First-principles data

With r2SCAN-D4/SMD//B3LYP-D4, we obtain for the Si-N bond-breaking reaction in wet etching of silicon nitride by aqueous HF plus H₃O⁺ (cluster model Si(NH₂)₃-N(SiH₃)₂) (microsolvated by 3 additional H2O, c(preassociated etchant) = 1 mol/L, competing associative path, not the lowest path found) (remark: this method missed its lab check; ωB97M-V's Si-N barriers are far below those from measured etch rates) a largest free energy barrier at 25 °C measured from the reactants or any preceding minimum of 79.7 kJ/mol. Calculations on the aqueous SiH₃-Cl + OH⁻ reaction (Si-Cl bond broken) (3 extra explicit H2O, [etchant] = 1 M, direct route, no adduct) with ωB97M-V/C-PCM//B3LYP-D4 (remark: this method missed its lab check; rough, as its top isn't a saddle) yield a largest free energy barrier at 25 °C measured from the reactants or any preceding minimum of 37.9 kJ/mol and a per-bond log10 TST rate (rate in s⁻¹) for 1 M etchant at T = 25 °C of 6.2.